DFT results

- VIr5 (100) surface [Cmmm, orthorhombic], film 3.8 angstroms in thickness: hybrid DFT (HSE06) calculated E_gap 0.00 eV
- Sc3Ru2Ir, (10-10) film, about 8 Å thick ({211} on the underlying cubic axes), with Co for the outermost Ir: hybrid DFT (HSE06) calculated E_gap 0.00 eV
- antifluorite Mg2Ge [Fm-3m], (110) surface, 9.0 Å film: hybrid DFT (HSE06) calculated E_gap 0.77 eV; vs measured: bulk Mg2Ge (cubic, Fm-3m): band gap 0.55 eV
- CoPdAu2Sn4 [C2/m], (010) surface, 10.3 Å film: hybrid DFT (HSE06) calculated E_gap 0.00 eV
- ordered Hf0.25Zr0.25Ti0.5CuSi2 [I4mm, tetragonal]: DFT-LDA calculated E_gap 0.00 eV
- MnNi2 [I41/amd], (001) surface, 21.5 Å film: HSEsol calculated E_gap 0.00 eV
- TiPd [P21/m], (010) surface, 13.6 Å film: hybrid DFT (HSE06) calculated E_gap 0.00 eV
- RuIr [P-6m2, hexagonal]: DFT (r2SCAN) calculated E_gap 0.00 eV
- potassium borohydride (001) surface [P42/nmc, tetragonal], film 13.0 angstroms in thickness: DFT (r2SCAN) calculated E_gap 6.42 eV
- Rh5CuAl6 [Immm], (001) surface, 12.8 Å film: rev-vdW-DF2 calculated E_gap 0.00 eV
- lithium metathioborate [I-42d, tetragonal]: DFT (r2SCAN) calculated E_gap 2.82 eV
- Ag2HgGeTe4 [I-42m, tetragonal]: hybrid DFT (HSE06) calculated E_gap 0.21 eV
- HfTa4Si3 (101) surface [I4/mcm, tetragonal], film 11.3 angstroms in thickness: WC calculated E_gap 0.00 eV
- MoCo2Pt (100) surface [I-4m2, tetragonal], film 5.5 angstroms in thickness: hybrid DFT (HSE06) calculated E_gap 0.00 eV
- ordered Hf0.75Ti0.25S0.75Se1.25 [Pm, monoclinic], ultrathin sheet, 2-layer: r²SCAN+D3(BJ) calculated E_gap 0.48 eV
- ordered Au2Si0.5Ge0.5O3 [P1, triclinic]: evGW0@PBEsol calculated E_gap 2.14 eV
- InSb3S2Te4 [P1, triclinic]: HISS calculated E_gap 0.75 eV
- Nb7Rh6 [R-3m, rhombohedral]: DFT (PBEsol) calculated E_gap 0.00 eV
- ordered CoIn0.125Ga0.125Al0.75 [Fmmm, orthorhombic]: AM05 calculated E_gap 0.00 eV
- Hf2ZrSnO8 [P-42m, tetragonal]: GW (G0W0@r²SCAN) calculated E_gap 5.75 eV
- Rb2Tl4TaNbSe8 [P-42m]: SCAN calculated E_gap 2.34 eV
- TiTa2Nb2 (100) surface [C2/m, monoclinic], film 6.7 angstroms in thickness: DFT (r2SCAN) calculated E_gap 0.00 eV
- Nb3Mo3PbGe [R3, rhombohedral]: hybrid DFT (HSE06) calculated E_gap 0.00 eV
- CaNi2Ga2, thin film exposing the (100) face, thickness ≈ 8 Å, Eu substituted for the outermost Ca: hybrid DFT (HSE06) calculated E_gap 0.00 eV